Computed values

Calculations on the aqueous cleavage of the Si-O bond of Si(OH)3-OB(OH)2 (a cluster model of borosilicate glass) by OH⁻ (3 further explicit waters, etchant at 1 mol/L, associative path) with PBE0-D3(BJ)/SMD//B3LYP-D4 (remark: this method missed its lab check; the change with temperature is unreliable) yield a common logarithm of the transition-state theory (TST) rate per bond per second in 1 molar etchant at 80 °C of 3.8. With PBE0-D3(BJ)/SMD//B3LYP-D4, we obtain for F⁻-induced cleavage of the Ge–O bond in a Ge(OH)3-OSiH3 cluster representing the oxide of SiGe in water (3 additional explicit water molecules, 1 M etchant, associative mechanism) (remark: this method missed its lab check; the change with temperature is unreliable) a common logarithm of the transition-state theory (TST) rate per bond per second in 1 molar etchant at 80 °C of 3.3. Calculations on the aqueous In–P oxidation reaction between H2O2 and the In(OH)2(H2O)–PH2 molecular cluster model of InP (3 extra explicit H2O, [etchant] = 1 M, multistep oxidation pathway) with PBE0-D3(BJ)/SMD//B3LYP-D4 (remark: this method missed its lab check; the change with temperature is unreliable; the metal has fewer neighbors than in many solids, so may react far more easily than its film; the metal may hold too few waters; ωB97M-V's barriers on metals are below measured ones) yield a common logarithm of the transition-state theory (TST) rate per bond per second in 1 molar etchant at 80 °C of -3.1. Calculations on Ge–H bond scission by HF2⁻(aq) in the GeH(GeH3)2-H cluster model of germanium (reactants plus 6 explicit H2O, etchant conc. 1 M, direct non-adduct route) with r2SCAN-D4/SMD//B3LYP-D4 (remark: this method missed its lab check; the change with temperature is unreliable; ωB97M-V's barriers for Ge and SiGe are far above those from measured etch rates) yield a common logarithm of the transition-state theory (TST) rate per bond per second in 1 molar etchant at 80 °C of -7.2.